Calculations on WRu [R3] (on the lattice of WMo) with r2SCAN meta-GGA yield a mean distance to the nearest neighbour of 2.558 Å and a mean distance from the Ru site to its first shell of neighbours of 2.901 Å.